Computed values

Within the study of adsorption in HSE06 (starting from r2SCAN's structures), a (0 0 1) slab of monoclinic indium tantalate (C2/m, no. 12) is found to have an adsorption energy of OH by HSE06 of 2.25 eV. The (0001) surface of NiZrO3 (R-3) was studied in the study of adsorption in HSE06 (starting from r2SCAN's structures), where its adsorption energy of OH by HSE06 equals 1.90 eV. Within the study of adsorption in HSE06 (starting from r2SCAN's structures), a (10-10) slab of hexagonal Co3MnO8 (P6_3mc, no. 186) is found to have an adsorption energy of OH by HSE06 of 1.42 eV. A (0 0 1) slab of tetragonal Ti3ReRh2 (P4/mmm, no. 123) was studied in the study of adsorption in HSE06 (starting from r2SCAN's structures), where its adsorption energy of OH by HSE06 equals -1.90 eV, its adsorption energy of Cl by HSE06 equals -2.54 eV and its adsorption energy of Cl less that of OH by HSE06 equals -0.649 eV. A (1 1 0) slab of orthorhombic Nd3FeO6 (Cmc2_1, no. 36) was studied in the study of adsorption in HSE06 (starting from r2SCAN's structures), where its adsorption energy of OH by HSE06 equals 0.50 eV. The (110) surface of Ta6SnSb (Pm-3) was studied in the study of adsorption in HSE06 (starting from r2SCAN's structures), where its adsorption energy of OH by HSE06 equals -2.601 eV. Within the study of adsorption in HSE06 (starting from r2SCAN's structures), a (1 0 1) slab of monoclinic ZnTiNb2O8 (P2, no. 3) is found to have an adsorption energy of OH by HSE06 of 0.65 eV. A (1 0 0) slab of orthorhombic Pb2Te3O8 (Cmcm, no. 63) was studied in the study of adsorption in HSE06 (starting from r2SCAN's structures), where its adsorption energy of OH by HSE06 equals 2.39 eV. A (1 1 0) slab of inverse spinel nickel ferrite (Imma, no. 74) was studied in the study of adsorption in HSE06 (starting from r2SCAN's structures), where its adsorption energy of OH by HSE06 equals 0.03 eV. A (0001) slab of ilmenite-type zinc metagermanate (R-3, no. 148) was studied in the study of adsorption in HSE06 (starting from r2SCAN's structures), where its adsorption energy of OH by HSE06 equals 2.48 eV. A (10-11) slab of rhombohedral Pd3Se2 (R32, no. 155) was studied in the study of adsorption in HSE06 (starting from r2SCAN's structures), where its adsorption energy of OH by HSE06 equals 1.24 eV, its adsorption energy of O by HSE06 equals 2.47 eV and its adsorption energy of O less that of OH by HSE06 equals 1.23 eV. Within the study of adsorption in HSE06 (starting from r2SCAN's structures), a (1 0 0) slab of orthorhombic ZnNiGeO4 (Pnma, no. 62) is found to have an adsorption energy of OH by HSE06 of 1.65 eV. A (0 1 0) slab of monoclinic Zn3V2TeO10 (P2_1/c, no. 14) was studied in the study of adsorption in HSE06 (starting from r2SCAN's structures), where its adsorption energy of OH by HSE06 equals 1.88 eV. A (10-10) slab of hexagonal Li2Fe3SbO8 (P6_3mc, no. 186) was studied in the study of adsorption in HSE06 (starting from r2SCAN's structures), where its adsorption energy of OH by HSE06 equals 1.52 eV. Within the study of adsorption in HSE06 (starting from r2SCAN's structures), a (0 1 1) slab of monoclinic La2Ni2O5 (C2/c, no. 15) is found to have an adsorption energy of OH by HSE06 of 0.34 eV. A (0 1 0) slab of orthorhombic LiU3O8 (Amm2, no. 38) was studied in the study of adsorption in HSE06 (starting from r2SCAN's structures), where its adsorption energy of OH by HSE06 equals -0.32 eV.